First-principles data

| Formula | Case | Theory | Remark | Result |
|---|---|---|---|---|
| HfO2(-111) (monoclinic, hydroxylated, 2.3 terminal OH nm⁻² + 2.3 bridging OH nm⁻²) | C atom (in C4H10Al; bonded to 3 H and C; one of 2 alike) of the adsorbed product of the step O-H* + AlEt3 → O-AlEt2* + C2H6, θ = 0.76 nm⁻² | HSE06 ΔSCF on r2SCAN+rVV10 geometries | not checked against measurements; the product may have lower forms | C 1s XPS chemical shift vs. C bonded to 3 H and one C in gaseous triethylaluminium -0.79 eV |
| bare alpha-Al2O3 (0001) | C atom (in C5H7O2; bonded to H and 2 C) of reacted acetylacetone (enol) (split into C5H7O2 (on Al) and H (on O)), θ = 0.73 nm⁻² | PBEsol ΔSCF on r2SCAN+rVV10 geometries | not checked against measurements; other products may be lower | C 1s core-level shift with respect to the C bound to H and 2 C atoms in gaseous Hacac -0.35 eV |